amorphous In-Ga-Zn oxide (In:Ga:Zn = 3:1:1), Zn atom (neighbours O at 1.96, 2.01 and 2.03 Å; H at 1.68 Å; nearest metal In at 3.09 Å; 1.68 Å from the defect) at an O vacancy holding one H (charge -1; as H on metal; the missing O was bonded to 2 In and 2 Zn; nearest metals Zn at 1.9 Å, In at 2.2 Å, In at 2.3 Å, Zn at 2.3 Å and Zn at 3.0 Å) by LAK ΔSCF on r2SCAN geometries (remark: not checked against measurements; a learned potential made the glass; it may ionize in a larger cell; metals trap two of the electrons, and in HSE06 such forms are almost never as stable as charge +1; without the cell's charged background, about 0.2 eV higher per unit of positive charge) → Zn 2p binding energy relative to the average for zinc in the defect-free film -0.06 eV
amorphous oxide of Ga and Zn in the atomic ratio 1:1, H atom (neighbours Ga at 1.60 Å (which has 3 O), Ga at 2.02 Å (3 O); nearest O at 2.60 and 2.70 Å) at an O vacancy holding one H (charge 0; as H on metal; the missing O was bonded to 2 Ga and 2 Zn; nearest metals Ga at 1.7 Å, Ga at 1.9 Å, Zn at 2.2 Å, Zn at 2.4 Å and Zn at 3.5 Å) by HSE06 on r2SCAN geometries (remark: not checked against measurements; a learned potential made the glass; this form is never the stable one in HSE06) → Fermi contact term of the ¹H hyperfine interaction 66.5 MHz, smallest-magnitude eigenvalue of the ¹H hyperfine matrix 59.5 MHz, ¹H hyperfine interaction along the principal axis of second-strongest coupling 61.6 MHz, principal hyperfine parameter A_ii of ¹H (largest in magnitude) 78.4 MHz
uncovered (110) face of copper, C atom (in C2H5; bonded to 3 H and C) of the adsorbed product of the step ZnEt2 → ZnEt* + Et*, at a coverage of 0.93/nm² by r2SCAN on r2SCAN+rVV10 geometries (remark: the product may have lower forms) → Bader effective charge of carbon in the ground state 0.01 e, Bader charge of C with the core hole (hole charge included) -1.12 e, adsorbate's uptake of Bader electrons in response to core ionisation (overstates the charge transfer) 0.51
Si2H6* dissociation to 2 SiH3* on the Si termination of NiSi2(111), precovered with 15.6 Si per nm², A = 1.15 nm² by rev-vdW-DF2 (remark: this method missed its lab check on clean surfaces' barriers) → activation barrier relative to the adsorbed reactant 1.11 eV, transition-state energy referenced to the vapour-phase reactant 0.79 eV, change in transition-state energy from the clean surface, with both energies relative to the gas 0.33 eV
divanadium nitride (V2N) (space group No. 162), Ge_N defect, lowest-energy inequivalent site, rich limits bounded by the elemental phases or spontaneous vacancy formation, competing compounds not considered by optB86b-vdW on r2SCAN geometries (remark: not checked against measurements) → dissolution energy of Ge from bulk Ge (V-rich) 3.15 eV, dissolution energy of Ge from bulk Ge (N-rich) 6.44 eV
a-In–Ga–Zn–O with cation ratio In:Ga:Zn = 4:1:1, In atom (bonded to 5 O and 1 H; to 6 O without the defect; 2.08 Å from the defect) at an O vacancy holding one H (charge +1; as H on metal; the missing O was bonded to 4 In; nearest metals In at 2.1 Å, In at 2.2 Å, In at 2.3 Å, In at 2.8 Å and In at 3.8 Å) by DFT (r2SCAN) (remark: such values missed their lab check, which had only other elements; a learned potential made the glass) → ¹¹⁵In nuclear quadrupole coupling constant (C_Q) 248 MHz, η (EFG) 0.30
amorphous HfO2 surface with F at an areal density of 6.7 atoms/nm², Al atom (bonded to 3 Cl, and to F of the surface) of intact adsorbed AlCl3, at a coverage of 0.84/nm² by r2SCAN ΔSCF on r2SCAN+rVV10 geometries (remark: not checked against measurements; one small patch, and a learned potential made the glass; the surface is metastable, as it has a lower form) → Al 2p3/2 binding energy shift relative to Al bonded to 3 Cl in gas-phase AlCl3 -0.85 eV, initial-state contribution to the Al 2p3/2 core-level shift relative to Al bonded to 3 Cl in gas-phase AlCl3 0.20 eV, final-state contribution to the Al 2p3/2 core-level shift relative to Al bonded to 3 Cl in gas-phase AlCl3 -1.05 eV
gas-phase ligand exchange WOF4 + Al(N(CH3)2)3 → WO(N(CH3)2)F3 + Al(N(CH3)2)2F by r2SCAN-D4//ωB97X-D3(BJ) (remark: not checked against measurements) → ΔH_r(T = 298 K) -76.2 kJ/mol
amorphous Ga-Zn oxide (Ga:Zn = 5:1), Ga atom (bonded to 5 O; 3.69 Å from the defect) at an O vacancy (charge +2; the missing O was bonded to 3 Ga; nearest metals Ga at 1.9 Å, Ga at 2.2 Å, Ga at 2.3 Å, Ga at 3.0 Å and Ga at 3.5 Å) by DFT (r2SCAN) (remark: not checked against measurements; a learned potential made the glass; without the cell's charged background, about 0.2 eV higher per unit of positive charge; with the core hole its sign may differ) → ΔE_B(Ga 1s, initial state) with respect to the pristine-film Ga average -0.03 eV, initial-state Ga 1s core-level binding energy shift relative to the same atom in the defect-free structure 0.03 eV
silicon dangling bond with two silicon back bonds and one oxygen back bond near the interface of lanthanum-doped HfO2 on SiO2/Si(001), 0.5 Å into the Si from interface 1, the upper (001) face of Si against SiO2, total charge 0, reaction: Si-H → bare Si + H in a nearby bond by RPBE (remark: one path at one site in one model; the same calculation in HSE06 missed its lab check) → E_a (forward) 2.71 eV, energy of the transition state relative to the final state 0.57 eV, reaction energy 2.15 eV
wurtzite GaN (space group P63mc), Mg on Ga's site next to Sc on Ga's site, charge -1, atom: Sc with 4 N at 2.03 to 2.07 Å, part of the defect by HSE06 ΔSCF on r2SCAN geometries (remark: such values missed their lab check, which had only other elements) → Sc 2p core-level shift with respect to Sc_Ga in the 0 charge state -0.55 eV
a-In–Ga–Zn–O with cation ratio In:Ga:Zn = 1:2:1, O atom (neighbours Ga at 1.88 Å (which has 3 O), Zn at 1.89 Å (4 O), In at 2.12 Å (5 O); 3.48 Å from the defect) at an O vacancy holding one H (charge -1; as H on metal; the missing O was bonded to 1 In and 2 Ga; nearest metals Ga at 1.7 Å, Ga at 2.1 Å, Ga at 2.5 Å, In at 3.2 Å and In at 3.4 Å) by r2SCAN ΔSCF (remark: not checked against measurements; a learned potential made the glass; metals trap two of the electrons, and in HSE06 such forms are almost never as stable as charge +1; includes a lasting rearrangement of the glass; without the cell's charged background, about 0.2 eV higher per unit of positive charge) → O 1s binding energy relative to the average for oxygen in the defect-free film -0.94 eV
the gas-phase ligand exchange HfF4 + SiCl(CH3)3 → HfClF3 + SiF(CH3)3 by ωB97M-V//ωB97X-D3(BJ) (remark: not checked against measurements) → ΔH_r(T = 298 K) -17.6 kJ/mol, free enthalpy of reaction Δ_rG at 100 °C and 1 bar -22.2 kJ/mol, free enthalpy of reaction Δ_rG at 200 °C and 1 bar -23.3 kJ/mol, free enthalpy of reaction Δ_rG at 300 °C and 1 bar -24.2 kJ/mol, free enthalpy of reaction Δ_rG at 400 °C and 1 bar -25.2 kJ/mol
TaC (space group Fm-3m), Cd migration by the vacancy mechanism, on Ta's site, paired with a vacancy of Ta, rich limits set by the pure elements or spontaneous vacancies, ignoring other compounds by PBEsol on r2SCAN geometries (remark: the same calculation in r2SCAN missed its lab check; an upper bound; diffusion in real samples may be far faster) → Q with thermal equilibrium vacancies (Ta-rich limit) 8.65 eV, Q with thermal equilibrium vacancies (C-rich limit) 8.22 eV
wurtzite AlN (space group P63mc), Ga on Al's site next to interstitial H, charge -1, Cs symmetry by RPBE at r2SCAN's lattice → ⟨d(H–Al)⟩ over 3 Al neighbors of the defect H 1.761 Å
Al–O bond cleavage in AlF2(H2O)-OAl(OH)2(H2O) (a cluster model of Al2O3) by H2O2 in aqueous solution with the reagent's O–O bond left intact, extra explicit waters: 3, etchant: 1 M, path: new group binds to the metal first by r2SCAN-D4/SMD//B3LYP-D4 (remark: this method missed its lab check; includes the metal's uptake of water; the metal may hold too few waters; forms with a further bridge, which can be much lower, were left out) → Gibbs energy ΔG of the post-reactive complex relative to the reactants at infinite separation (25 °C) -15.9 kJ/mol